Computed values

Compound	Space group	Case	Functional	Result
TaRhSn	F-43m	(110) surface	r2SCAN meta-GGA	γ_surf 2.19 J/m2
CaIrGe2	Immm	-	r2SCAN meta-GGA	total magnetic moment per atom 0.00 μB/atom
rhombohedral InZnAsSe	R3m, no. 160	-	DD-RSH-CAM with spin-orbit coupling	theoretical band gap 1.15 eV
antiperovskite GaCr3N	-	-	DFT (PBEsol)	mean atomic volume 10.8 Å3/atom
triclinic Mo2CrLiO8	P-1, no. 2	-	r2SCAN+U	mean atomic volume 13.0 Å3/atom
K2NiP2	Cmcm	-	r2SCANh	theoretical smallest valence-to-conduction band separation at the same k-point 1.53 eV; mass density 2.71 g/cm3; decomposition energy (negative if stable) -68 meV/atom
cubic Pb3La4	I-43d, no. 220	-	r2SCAN+rVV10	shear elastic modulus 28 GPa; modulus of elasticity in tension 71 GPa
Cd4ZnSe5	I-4	-	r2SCAN meta-GGA	r2SCAN high-frequency relative permittivity 6.54
tetragonal strontium hafnium oxide(112) slab	I4/mcm, no. 140	-	r2SCAN meta-GGA	γ_surf 1.51 J/m2
tetragonal ZnCd2MgTe4(110) slab	I-4, no. 82	-	r2SCAN+rVV10	depth of the conduction band minimum below the vacuum level in semilocal DFT 4.03 eV; depth of the valence band maximum below the vacuum level in semilocal DFT 5.68 eV
orthorhombic BaSiN2	Cmce, no. 64	-	r2SCAN+rVV10	shear elastic modulus 42 GPa; modulus of elasticity in tension 111 GPa
Ba3Sc4O9	R-3	gap: HSE06, wavelength: 589, thickness: 500	r2SCAN with independent particles and HSE06's gap, at long wavelengths	n(0) (IPA) 2.00; IPA birefringence Δn(0) in the static limit 0.056